Computed values

| Formula | Symmetry | Case | Theory | Result |
|---|---|---|---|---|
| W2NbS5Te | P3m1 | - | r2SCAN+D3(BJ) | compression modulus 57 GPa |
| Ga4NP2As | P3m1 | P3m1-ordered, unlike-pair fraction 30% | HSE | calculated bandgap 0.00 eV |
| Ta6AgAu | P4/mmm | - | GAM | average DOS within approximately ±0.4 eV of the Fermi level 0.907 states/eV per atom |
| CSe2 | P4_2/mnm | at p = 1.5 GPa | HSEsol | calculated bandgap 2.29 eV |
| Au7AgCuSn3 | Imm2 | -2.4% uniaxial strain along [010] | MACE-MPA-0 (machine-learned potential) | strain energy per atom 0.898 meV atom⁻¹; uniaxial stress (+ tensile, − compressive) -0.605 GPa |
| Re2AlGaSi2 | I-4m2 | - | LAK | CBM effective mass 0.50 m₀ |
| TaPtS4 | P2/m | - | rev-vdW-DF2 | avg. NN distance at the Ta site (6 neighbors) 2.472 Å |
| MnOs6Ga | P-6m2 | - | MACE-MPA-0 (machine-learned potential) | formation energy per atom 0.15 eV/atom |
| Hf2Pt3Ru3 | Pmmm | - | MACE-MPA-0 (machine-learned potential) | formation energy per atom -0.69 eV/atom |
| CaCu2Se2 | P-3m1 | - | GGA-PBEsol | average volume per atom 19.0 Å³/atom |
| B8 AlP | - | ε_biax = -1.5% in the (11-20) plane | MN15-L | average DOS within approximately ±0.2 eV of the Fermi level 0.069 states/eV per atom |
| AgScSe2 | P4_2/m | - | GGA-PBEsol | lowest Γ-point phonon frequency excluding acoustic modes (imaginary reported as negative) 16.77 cm-1; average high-frequency dielectric constant 6.124; isotropically averaged refractive index n(λ → ∞) 2.475 |